| Crystal | System | Theory | Remark | Result |
|---|---|---|---|---|
| Si(100)-(2×1), with one Cl on each dimer atom | etch step (*O)2(*SiCl)SiCl + Cl(g) → (*O)(*SiCl)SiCl2 + *O• (Cl• breaking the Si-O back bond, from the Si side; O inserted in two of its back bonds), 1.18 nm² cell | rev-vdW-DF2//r2SCAN+rVV10 | r2SCAN+rVV10 missed its lab check on barriers; a lower path may exist; any barrier to the etchant's arrival is left out; its electronic state is in doubt; other bonds change too; semilocal DFT tends to lower or remove radicals' barriers; the saddle covers only a later part of the step; the saddle covers only part of the step | reverse reaction barrier 1.04 eV |
| bare (-111) surface of monoclinic HfO2 | reaction SiMe3Cl → SiMe3* + Cl* (dissociative adsorption), 1.31 nm² cell | rev-vdW-DF2//r2SCAN+rVV10 | r2SCAN+rVV10 missed its lab check on barriers; a lower path may exist; the product has a lower form | E_a,rev 1.67 eV |
| β-Si3N4(0001) with 6.0 Cl and 6.0 NH per nm² | etch step (*N)2(*NH)SiCl + HF(g) + HF(g) → (*N)(*NH)SiClF + *NH + HF(g) (HF breaking the Si-N back bond (to *N), with a second HF as the proton's relay), 1.50 nm² cell | HSE06-D3(BJ)//r2SCAN+rVV10 with a ωB97M-V cluster correction | r2SCAN+rVV10 missed its lab check on barriers; a higher saddle may lie on the way; the saddle covers only a later part of the step; the saddle covers only part of the step | reverse barrier from the adsorbed products 1.46 eV |
| α-cristobalite SiO2(101) with 4.9 single silanols per nm² | reaction In-O-H* + GaMe3 → In-O-GaMe2* + CH4 (next cycle's ligand exchange; following O-H* + InMe3 → O-InMe2* + CH4 and then O-InMe2* + H2O → O-InMe(OH)* + CH4 and then O-InMe(OH)* + H2O → O-In(OH)2* + CH4; the grafted In is bonded to one O and one OH of the surface), 1.63 nm² cell | r2SCAN+rVV10 | this method missed its lab check on barriers; a barrierless path may exist; a higher saddle may lie on the way; the saddle covers only a later part of the step; the saddle covers only part of the step; the starting surface has a lower form | reverse barrier from the adsorbed products 1.09 eV |